## Mn<sub>2</sub>FeB<sub>2</sub> (No. 127)
time-dependent r²SCAN results
main peak of electron energy loss by TDDFT: 25.3 eV

## AlMo4S8 (F-43m)
time-dependent r²SCAN results
main peak of electron energy loss by TDDFT: 23.1 eV

## Ti<sub>3</sub>B<sub>4</sub> (No. 71)
time-dependent r²SCAN results
main peak of electron energy loss by TDDFT: 22.5 eV

## orthorhombic perovskite CaRuO<sub>3</sub>
time-dependent r²SCAN results
main peak of electron energy loss by TDDFT: 36.5 eV

## CoBe<sub>4</sub> (No. 87)
time-dependent r²SCAN results
main peak of electron energy loss by TDDFT: 21.1 eV

## Ni<sub>2</sub>MnSi (No. 225)
time-dependent r²SCAN results
main peak of electron energy loss by TDDFT: 22.1 eV

## Gd<sub>2</sub>Co<sub>2</sub>Al (No. 71)
time-dependent r²SCAN results
main peak of electron energy loss by TDDFT: 14.9 eV

## CaCuSi<sub>2</sub> (No. 63)
time-dependent r²SCAN results
main peak of electron energy loss by TDDFT: 16.0 eV

## Mn3Co20B6 (Fm-3m)
time-dependent r²SCAN results
main peak of electron energy loss by TDDFT: 25.7 eV

## MgAlSi (No. 62)
time-dependent r²SCAN results
main peak of electron energy loss by TDDFT: 15.2 eV

## NbRhSb (F-43m)
time-dependent r²SCAN results
main peak of electron energy loss by TDDFT: 19.7 eV

## Cs<sub>2</sub>IrOCl<sub>5</sub> (No. 63)
time-dependent LDA results
main peak of electron energy loss by TDDFT: 22.5 eV

## Mn3Al2Ge (Cmmm)
time-dependent r²SCAN results
main peak of electron energy loss by TDDFT: 18.3 eV

## GdRu<sub>3</sub>B<sub>2</sub> (No. 191)
time-dependent LDA results
main peak of electron energy loss by TDDFT: 31.0 eV

## Sr2MnMoO6 (I4/mmm)
time-dependent r²SCAN results
main peak of electron energy loss by TDDFT: 30.5 eV

## LuMnSi (No. 62)
time-dependent r²SCAN results
main peak of electron energy loss by TDDFT: 17.4 eV

## Al<sub>2</sub>TcCl<sub>6</sub> (No. 225)
time-dependent r²SCAN results
main peak of electron energy loss by TDDFT: 21.7 eV

## Lu<sub>6</sub>WO<sub>12</sub> (No. 148)
time-dependent r²SCAN results
main peak of electron energy loss by TDDFT: 17.1 eV

## FeRh<sub>6</sub>B<sub>3</sub> (No. 8)
time-dependent r²SCAN results
main peak of electron energy loss by TDDFT: 29.6 eV

## HfPt<sub>5</sub>P (No. 123)
time-dependent LDA results
main peak of electron energy loss by TDDFT: 27.0 eV

## FeAl<sub>2</sub>O<sub>4</sub> spinel
time-dependent r²SCAN results
main peak of electron energy loss by TDDFT: 25.3 eV

## Ti<sub>2</sub>CN (No. 123)
time-dependent r²SCAN results
main peak of electron energy loss by TDDFT: 24.7 eV

## KNb<sub>4</sub>O<sub>5</sub>F (No. 123)
time-dependent r²SCAN results
main peak of electron energy loss by TDDFT: 26.7 eV